CeRbPo₂ (P6₃/mmc)
functional: DFT-HSE06
calculated lowest direct bandgap: 1.98 eV

SnGeO₄ (I4₁md)
functional: DFT-HSE06
calculated lowest direct bandgap: 3.06 eV
calculated electronic band gap Eg with SOC included: 3.06 eV
calculated Eg^dir (with SOC): 3.06 eV

BaSi(PO4)2 (C2/m)
functional: DFT-HSE06
calculated lowest direct bandgap: 7.46 eV
calculated electronic band gap Eg with SOC included: 7.40 eV

silicon ditelluride (Ibam)
functional: r²SCAN+rVV10
calculated lowest direct bandgap: 0.44 eV
calculated electronic band gap Eg with SOC included: 0.22 eV

Ba₂(C₂HO₄)₂(C₂O₄)·2H₂O (P2₁/c)
functional: DFT-HSE06
calculated lowest direct bandgap: 4.71 eV
calculated electronic band gap Eg with SOC included: 4.57 eV

NiCr₂Ti₃P₆O₂₄ (P1)
functional: DFT-HSE06
calculated lowest direct bandgap: 1.89 eV

CsLiPbF6 (P312)
functional: DFT-HSE06
calculated lowest direct bandgap: 5.70 eV
calculated electronic band gap Eg with SOC included: 5.59 eV
calculated Eg^dir (with SOC): 5.68 eV

Ba₃Si₆O₁₂N₂ (P3̄)
functional: GW (G0W0@r²SCAN)
calculated lowest direct bandgap: 7.83 eV
Z(VBM): 0.80
QP weight at the CBM: 0.86
calculated electronic band gap Eg with SOC included: 7.57 eV
calculated Eg^dir (with SOC): 7.83 eV
observed: optical gap = 5.25 eV (powder, Tauc plot with exponent 1/2, diffuse reflectance)

Fr2NiCl4 (I4/mmm)
functional: r²SCAN+U+rVV10
calculated lowest direct bandgap: 3.15 eV
calculated electronic band gap Eg with SOC included: 3.05 eV

CrMgRbF₆ (Imma)
functional: DFT-HSE06
calculated lowest direct bandgap: 5.15 eV

Sc₂Ba₂O₅ (Ima2)
functional: DFT-HSE06
calculated lowest direct bandgap: 4.21 eV
calculated electronic band gap Eg with SOC included: 4.21 eV

Tl₂RbCs₃F₆ (C2/m)
functional: DFT-HSE06
calculated lowest direct bandgap: 5.29 eV
calculated electronic band gap Eg with SOC included: 4.95 eV
calculated Eg^dir (with SOC): 5.13 eV

Li₅Na₃Br₈ (R3̄m)
functional: DFT-HSE06
calculated lowest direct bandgap: 5.79 eV
calculated electronic band gap Eg with SOC included: 5.61 eV
calculated Eg^dir (with SOC): 5.61 eV

SrSn3S4 (Pm)
functional: DFT-HSE06
calculated lowest direct bandgap: 1.15 eV
calculated electronic band gap Eg with SOC included: 1.04 eV
calculated Eg^dir (with SOC): 1.10 eV

AuLaSrSe₃ (Cmcm)
functional: DFT-HSE06
calculated lowest direct bandgap: 2.07 eV
calculated electronic band gap Eg with SOC included: 1.97 eV
calculated Eg^dir (with SOC): 1.97 eV

lacroixite (NaAlPO₄F)
functional: DFT-HSE06
calculated lowest direct bandgap: 7.75 eV
calculated electronic band gap Eg with SOC included: 7.75 eV